{"formula": "Cs₂TeCl₄I₂", "sg": "I4/mmm", "case": "at 1.5 GPa", "xc": "LDA", "atomic volume [Å^3/atom]": 31}
{"formula": "LiLuC2O6", "sg": "R-3", "case": "+1.6% uniaxial strain along [0001]", "xc": "PBEsol", "E(ε) − E(0) [meV atom⁻¹]": 0.634, "uniaxial tensile stress (negative in compression) [GPa]": 1.211}
{"formula": "PbCs₂Sb₂", "sg": "Ibam", "xc": "vdW-DF-C09", "remark": "without LO-TO splitting", "maximum zone-center phonon frequency (no LO-TO splitting) [cm⁻¹]": 149}
{"formula": "BiRh₄Mn₄Sb₃", "sg": "P-43m", "xc": "HSE06", "magnetic moment [μB/atom]": 1.3}